First-principles data

Ruddlesden-Popper Sr2TiO4 [I4/mmm] / r2SCAN for the defects, against the other code's G0W0 band edges / n-type doping limit below G0W0's conduction-band bottom -1.23 eV